DFT results

FeCo₂NiN (P4/mmm) was studied in SevenNet-0 (machine-learned potential), where its G_H equals 69.61 GPa, its E_Hill equals 189.5 GPa, its elastic stiffness constant C11 equals 413.4 GPa, its elastic stiffness constant C12 equals 177.1 GPa, its elastic stiffness constant C13 equals 148.8 GPa and its elastic stiffness constant C33 equals 300.3 GPa.
Within PET-MAD-S 1.6 (machine-learned potential), MoPAs (C2/m) is found to have a G_H of 92.32 GPa, an E_Hill of 225.2 GPa, a ν_VRH of 0.220, a longitudinal sound velocity v_l (polycrystalline) of 6.065 km s⁻¹, a speed of sound (shear waves, polycrystal) of 3.634 km s⁻¹ and a Debye temperature from elastic constants of 475.2 K.
Ge4S2SeTe (Cm) was studied in LDA, where its G_H equals 24.96 GPa, its E_Hill equals 64.10 GPa, its ν_VRH equals 0.284, its longitudinal sound velocity v_l (polycrystalline) equals 3.907 km s⁻¹ and its speed of sound (shear waves, polycrystal) equals 2.146 km s⁻¹.
Na₂LaO₆I (R-3) was studied in MACE-MPA-0 (machine-learned potential), where its G_H equals 46.20 GPa, its E_Hill equals 115.3 GPa, its elastic stiffness constant C11 equals 140.5 GPa, its elastic stiffness constant C12 equals 44.36 GPa, its elastic stiffness constant C13 equals 46.50 GPa and its elastic stiffness constant C33 equals 129.9 GPa.
Within MACE-MPA-0 (machine-learned potential), Ru₂Ir₃Ag (P4/mmm) is found to have a G_H of 123.1 GPa, an E_Hill of 318.1 GPa, an elastic stiffness constant C11 of 565.8 GPa, an elastic stiffness constant C12 of 105.9 GPa, an elastic stiffness constant C13 of 163.2 GPa and an elastic stiffness constant C33 of 339.4 GPa.
Within SevenNet-0 (machine-learned potential), V₃Mn₆Al₂Ga (Immm) is found to have a G_H of 33.00 GPa, an E_Hill of 92.74 GPa, a frequency of the highest optical mode at Γ in the computed cell of 330.3 cm-1, a VMn₂Ga–VMn₂Al mixing energy (Fm-3m endmembers as reference) of -6.474 meV atom⁻¹, a ν_VRH of 0.405 and a longitudinal sound velocity v_l (polycrystalline) of 5.513 km s⁻¹.
Within LDA, Cs₃ClBr₂ (P-3m1) is found to have a G_H of 7.78 GPa, an E_Hill of 20.64 GPa, an elastic stiffness constant C11 of 30.18 GPa, an elastic stiffness constant C12 of 11.55 GPa and an elastic stiffness constant C13 of 17.58 GPa.
Within MACE-MPA-0 (machine-learned potential), LaSc₂In (P4/mmm) is found to have a G_H of 22.48 GPa, an E_Hill of 57.48 GPa, an elastic stiffness constant C11 of 72.95 GPa, an elastic stiffness constant C12 of 25.93 GPa, an elastic stiffness constant C13 of 39.19 GPa and an elastic stiffness constant C33 of 43.39 GPa.
Within PET-OMAD-S (machine-learned potential), Pb₃Si₅Ge₈ (R3m) is found to have a G_H of 23.22 GPa, an E_Hill of 61.30 GPa, an elastic stiffness constant C11 of 90.94 GPa, an elastic stiffness constant C12 of 38.53 GPa, an elastic stiffness constant C13 of 36.67 GPa and an elastic stiffness constant C33 of 106.6 GPa.
Within PET-OMat-S (machine-learned potential), PdNiIn₂ (Fm-3m) is found to have a G_H of 30.66 GPa, an E_Hill of 84.20 GPa, an elastic stiffness constant C11 of 132.5 GPa, an elastic stiffness constant C12 of 99.61 GPa, an elastic stiffness constant C44 of 46.50 GPa and a ν_VRH of 0.373.
SnHfSi₂O₈ (Cmmm) was studied in PET-OMat-S (machine-learned potential), where its G_H equals 124.6 GPa, its E_Hill equals 316.4 GPa, its ν_VRH equals 0.270, its longitudinal sound velocity v_l (polycrystalline) equals 7.809 km s⁻¹, its speed of sound (shear waves, polycrystal) equals 4.386 km s⁻¹ and its Debye temperature from elastic constants equals 668.2 K.
Au2Cu2Sn (I4mm) was studied in MACE-MPA-0 (machine-learned potential), where its G_H equals 11.43 GPa, its E_Hill equals 33.03 GPa, its elastic stiffness constant C11 equals 102.8 GPa, its elastic stiffness constant C12 equals 99.99 GPa, its elastic stiffness constant C13 equals 96.48 GPa and its elastic stiffness constant C33 equals 111.2 GPa.
MoNi2 (Fd-3m) was studied in HSEsol (remark: doubtful: a missing or small moment may come from starting with too little spin, or none), where its G_H equals 157.4 GPa, its E_Hill equals 399.4 GPa, its elastic stiffness constant C11 equals 473.9 GPa, its elastic stiffness constant C12 equals 194.5 GPa and its elastic stiffness constant C44 equals 170.4 GPa.
Within PET-MAD-S 1.6 (machine-learned potential), FrPtCl₆ (R-3m) is found to have a G_H of 3.38 GPa, an E_Hill of 9.60 GPa, an elastic stiffness constant C11 of 27.08 GPa, an elastic stiffness constant C12 of 16.42 GPa, an elastic stiffness constant C13 of 13.70 GPa and an elastic stiffness constant C33 of 37.65 GPa.
Within PBEsol, PbZnSn₂Se₄ (Pmmm) is found to have a G_H of 25.84 GPa, an E_Hill of 67.56 GPa, a ν_VRH of 0.307, a longitudinal sound velocity v_l (polycrystalline) of 3.665 km s⁻¹, a speed of sound (shear waves, polycrystal) of 1.932 km s⁻¹ and a Debye temperature from elastic constants of 220.6 K.
Within PET-OMat-S (machine-learned potential), CdPt₅Sb (P4/mmm) is found to have a G_H of 51.00 GPa, an E_Hill of 139.0 GPa, an elastic stiffness constant C11 of 210.9 GPa, an elastic stiffness constant C12 of 148.7 GPa, an elastic stiffness constant C13 of 143.8 GPa and an elastic stiffness constant C33 of 219.9 GPa.
BaNiZnBr₆ (P312) was studied in WC, where its G_H equals 11.03 GPa, its E_Hill equals 29.68 GPa, its elastic stiffness constant C11 equals 55.73 GPa, its elastic stiffness constant C12 equals 29.07 GPa, its elastic stiffness constant C13 equals 23.71 GPa and its elastic stiffness constant C33 equals 34.88 GPa.
Within SevenNet-l3i5+D3(BJ) (machine-learned potential), CdZn₃S₃Se (Pmm2) is found to have a G_H of 22.02 GPa, an E_Hill of 59.70 GPa, a ν_VRH of 0.356, a longitudinal sound velocity v_l (polycrystalline) of 4.604 km s⁻¹, a speed of sound (shear waves, polycrystal) of 2.179 km s⁻¹ and a Debye temperature from elastic constants of 261.9 K.
Tl₂LiAgThO₄ (Cm) was studied in MACE-MPA-0 (machine-learned potential), where its G_H equals 8.71 GPa, its E_Hill equals 23.15 GPa, its ν_VRH equals 0.328, its longitudinal sound velocity v_l (polycrystalline) equals 2.274 km s⁻¹, its speed of sound (shear waves, polycrystal) equals 1.150 km s⁻¹ and its Debye temperature from elastic constants equals 135.1 K.
CuAgZnSiSTe₃ (P1) was studied in PET-MAD-S 1.6 (machine-learned potential), where its G_H equals 21.82 GPa, its E_Hill equals 57.87 GPa, its frequency of the highest optical mode at Γ in the computed cell equals 417.3 cm-1, its Cu₂ZnSiSTe₃–Ag₂ZnSiSTe₃ mixing energy (Cm endmembers as reference) equals 5.563 meV atom⁻¹, its ν_VRH equals 0.326 and its longitudinal sound velocity v_l (polycrystalline) equals 3.930 km s⁻¹.
HfRuBr₆ (P-31m) was studied in vdW-DF, where its G_H equals 6.55 GPa, its E_Hill equals 16.48 GPa, its elastic stiffness constant C11 equals 15.94 GPa, its elastic stiffness constant C12 equals 4.55 GPa, its elastic stiffness constant C13 equals 5.47 GPa and its elastic stiffness constant C33 equals 53.56 GPa.
ordered InAs₀.₂Sb₀.₈ (R3m) was studied in PET-OMAD-S (machine-learned potential), where its G_H equals 20.59 GPa, its E_Hill equals 53.27 GPa, its elastic stiffness constant C11 equals 74.71 GPa, its elastic stiffness constant C12 equals 28.01 GPa, its elastic stiffness constant C13 equals 25.67 GPa and its elastic stiffness constant C33 equals 79.57 GPa.
Within PET-OMAD-S (machine-learned potential), ZrNbMo (P3m1) is found to have a G_H of 43.53 GPa, an E_Hill of 118.7 GPa, an elastic stiffness constant C11 of 204.1 GPa, an elastic stiffness constant C12 of 137.7 GPa, an elastic stiffness constant C13 of 114.9 GPa and an elastic stiffness constant C33 of 176.2 GPa.
Nb₅Fe (Cmmm) was studied in MACE-MPA-0 (machine-learned potential), where its G_H equals 42.64 GPa, its E_Hill equals 119.2 GPa, its ν_VRH equals 0.398, its longitudinal sound velocity v_l (polycrystalline) equals 5.456 km s⁻¹, its speed of sound (shear waves, polycrystal) equals 2.248 km s⁻¹ and its Debye temperature from elastic constants equals 294.2 K.